First-principles data

| Formula | Symmetry | Case | Functional | Remark | Result |
|---|---|---|---|---|---|
| monoclinic HfO2 | P21/c | Y on Hf's site next to Zr on Hf's site, charge +1, spin 1, about C1 symmetry, nucleus: Hf with 7 O at 2.08 to 2.15 Å, 2.15 Å from the atom with the most spin | HSE06 hybrid DFT | - | Voronoi spin population of the atom -0.031 electrons; s contribution to the site's PAW-sphere spin magnetisation -0.001 electrons; local p-channel spin population (PAW-sphere projection) -0.002 electrons; atomic d spin population ρd (PAW sphere) -0.032 electrons |
| diamond cubic Si | Fd-3m | Au on Si's site next to interstitial Mn, charge -1, spin 5/2, about C3v symmetry, nucleus: Si with 4 Si at 2.36 Å, 4.51 Å from the atom with the most spin, mean of 3 alike | HSE06 hybrid DFT | sensitive to the k-mesh | Voronoi spin population of the atom 0.006 electrons; s contribution to the site's PAW-sphere spin magnetisation 0.001 electrons; local p-channel spin population (PAW-sphere projection) 0.001 electrons; atomic d spin population ρd (PAW sphere) 0.001 electrons |
| 4H-carborundum | P6_3mc | vanadium dopant on a Si site paired with a F dopant on a C site, 4H polytype, charge -1, spin 3/2, on the hexagonal site of Si and the quasi-cubic site of C, about Cs symmetry, nucleus: Si with 4 C at 1.84 to 1.91 Å, 3.08 Å from the atom with the most spin, mean of 2 alike | PBEsol on HSE06 geometries | - | Voronoi spin population of the atom 0.035 electrons |
| A-lanthanum sesquioxide | - | Zr_La–Al_La complex, charge 0, spin 1/2, about Cs symmetry, nucleus: Zr with 5 O at 2.05 to 2.34 Å and 1 Al at 3.12 Å, part of the defect and with the most spin | r2SCAN on HSE06 geometries | this charge is never the stable one | Voronoi spin population of the atom 0.443 electrons |
| cubic diamond (carbon) | - | vanadium substitutional, charge -1, spin 1, about Td symmetry, nucleus: C with 4 C at 1.52 to 1.54 Å, 5.06 Å from the atom with the most spin, mean of 12 alike | r2SCAN on HSE06 geometries | - | Voronoi spin population of the atom 0.001 electrons |